Calculated properties

reaction MoCpCl2* → MoCl2* + (Cp)* on Mo(110) by harmonic transition-state theory on RPBE//rev-vdW-DF2 (remark: only an estimate, as no saddle converged) -> log10 of the forward rate coefficient in s⁻¹ at 200 °C 1.1, log10 of the forward rate coefficient in s⁻¹ at 300 °C 3.0, log10 of the forward rate coefficient in s⁻¹ at 400 °C 4.3, log10 of the reverse reaction rate per site in s⁻¹ at unit coverages and 300 °C -0.5